Calculated properties

compound & space group & functional & result \\
\hline
Sr$_{2}$AgAuAs$_{2}$ & P$\bar{6}$m2 & r²SCAN+rVV10 & Ag 4d PDOS per atom integrated over occupied states 9.8; occupied Ag 4d band center relative to the Fermi level -5.57 eV; Au 5d PDOS per atom integrated over occupied states 9.7; occupied Au 5d band center relative to the Fermi level -5.33 eV; As 4s PDOS per atom integrated over occupied states 1.8; occupied As 4s band center relative to the Fermi level -11.43 eV \\
Ba$_{2}$Mg$_{3}$Ag & R$\bar{3}$m & DFT-r2SCAN & ε$_{2}$ at 0.5 eV excluding the intraband (Drude) term 65; ε$_{2}$ at 0.75 eV excluding the intraband (Drude) term 44; ε$_{2}$ at 1 eV excluding the intraband (Drude) term 38; ε$_{2}$ at 1.25 eV excluding the intraband (Drude) term 23; ε$_{2}$ at 1.5 eV excluding the intraband (Drude) term 21; ε$_{2}$ at 2 eV excluding the intraband (Drude) term 10 \\
Zr$_{5}$Ru$_{19}$P$_{12}$ & P$\bar{6}$2m & DFT-r2SCAN & average Bader charge of Zr 1.77 e; average Bader charge of Ru -0.21 e; average Bader charge of P -0.40 e \\
YIrF6 & R-3 & r²SCAN shifted to the HSE06 gap & static index of refraction (electronic only) 1.57; high-frequency dielectric constant 2.45; optical constant n at 589 nm 1.58; birefringence Δn at long wavelengths 0.019; 589 nm birefringence 0.021; ν$_{d}$ 63 \\
IrB & P6$_{3}$/mmc & DFT-r2SCAN & reflectance at 450 nm 45 %; reflectance at 550 nm 45 %; reflectance at 633 nm 44 %; reflectance at 650 nm 45 % \\
SrRh2SiAs & I4mm & DFT-r2SCAN & real part of the dielectric function at 633 nm 1.2; absorptive part ε$_{2}$ of the complex permittivity for 633 nm light 17 \\
Sc$_{2}$GeAs & R$\bar{3}$m & DFT-r2SCAN & 400–700 nm absorption cross section per volume of a sphere in water in the small-particle limit 17 μm²/μm³; 700–1350 nm absorption cross section per volume of a sphere in water in the small-particle limit 7.4 μm²/μm³ \\
BaAuGa$_{2}$Sn & I4mm & DFT-r2SCAN & reflectance at 450 nm 56 %; reflectance at 550 nm 55 %; reflectance at 633 nm 56 %; reflectance at 650 nm 56 % \\
Na$_{3}$MnRh$_{2}$Se$_{6}$ & C2/m & DFT-HSE06 & calculated bandgap 0.08 eV \\
Y$_{6}$AmO$_{12}$ & R$\bar{3}$ & r²SCAN shifted to the HSE06 gap & static index of refraction (electronic only) 2.09; high-frequency dielectric constant 4.37; optical constant n at 589 nm 2.31; birefringence Δn at long wavelengths 0.067; 589 nm birefringence 0.081; direct optical absorption onset E$_{onset}$ at 1 μm⁻¹ 2.09 eV \\
BaBO$_{2}$(OH) & P2$_{1}$/c & DFT-r2SCAN & E$_{hull}$ 7 meV/atom; E$_{coh}$ 5.70 eV per atom; mass per unit volume 3.95 g/cc \\
La$_{3}$Ni$_{3}$Ir & Cmcm & DFT-r2SCAN & ε$_{2}$ at 0.5 eV excluding the intraband (Drude) term 65; ε$_{2}$ at 0.75 eV excluding the intraband (Drude) term 48; ε$_{2}$ at 1 eV excluding the intraband (Drude) term 34; ε$_{2}$ at 1.25 eV excluding the intraband (Drude) term 32; ε$_{2}$ at 1.5 eV excluding the intraband (Drude) term 26; ε$_{2}$ at 2 eV excluding the intraband (Drude) term 25 \\